Computed values

* SnPtRh (space group No. 194): r²SCAN permittivity at 633 nm (ε1) -1.1, permittivity at 633 nm (ε2) 15